Computed values

With rev-vdW-DF2, we obtain for OSiO* dissociation to SiO* + O* over the Ru/Si-terminated CsCl-type RuSi(110) slab a transition-state Si–O bond length for the bond being broken of 2.45 Å, a magnitude of the TS imaginary frequency with the slab atoms held fixed of 152 cm-1, a net charge on the adsorbate at the saddle point (Bader partitioning) of -1.75 e and a ZPE correction to E_a,fwd of -0.04 eV.
With rev-vdW-DF2, we obtain for the reaction Si(CH3)(OCH(CH2N(CH3)2)(CH3))* → dmap* + SiCH3* on Ni(111) (dmap: 1-dimethylamino-2-propoxide) a transition-state Si–O bond length for the bond being broken of 2.41 Å, a magnitude of the TS imaginary frequency with the slab atoms held fixed of 173 cm-1, a net charge on the adsorbate at the saddle point (Bader partitioning) of 0.19 e and a ZPE correction to E_a,fwd of -0.04 eV.
Calculations on the reaction Si(CH3)(OC(CF3)(CHC(CF3)(O)))* → hfac* + SiCH3* on Ru(0001) (hfac: hexafluoroacetylacetonate) with rev-vdW-DF2 yield a transition-state Si–O bond length for the bond being broken of 2.67 Å, a magnitude of the TS imaginary frequency with the slab atoms held fixed of 51 cm-1, a net charge on the adsorbate at the saddle point (Bader partitioning) of -0.76 e and a ZPE correction to E_a,fwd of -0.02 eV.
With rev-vdW-DF2, we obtain for the dissociation of adsorbed OSiO into adsorbed SiO and O on the Al/Ni-terminated NiAl(110) surface a transition-state Si–O bond length for the bond being broken of 2.38 Å, a magnitude of the TS imaginary frequency with the slab atoms held fixed of 78 cm-1, a net charge on the adsorbate at the saddle point (Bader partitioning) of -1.89 e and a ZPE correction to E_a,fwd of -0.05 eV.
With rev-vdW-DF2, we obtain for O atom transfer from adsorbed OSiO to the Si-terminated C54-TiSi2(111) surface, leaving SiO* (remark: the surface itself rearranges) a transition-state Si–O bond length for the bond being broken of 2.67 Å, a magnitude of the TS imaginary frequency with the slab atoms held fixed of 119 cm-1, a net charge on the adsorbate at the saddle point (Bader partitioning) of -1.94 e and a ZPE correction to E_a,fwd of -0.01 eV.
With rev-vdW-DF2, we obtain for Si(CH3)2(OH)* → Si(CH3)2* + OH* on W(110) a transition-state Si–O bond length for the bond being broken of 2.54 Å, a magnitude of the TS imaginary frequency with the slab atoms held fixed of 152 cm-1, a net charge on the adsorbate at the saddle point (Bader partitioning) of -0.61 e and a ZPE correction to E_a,fwd of -0.05 eV.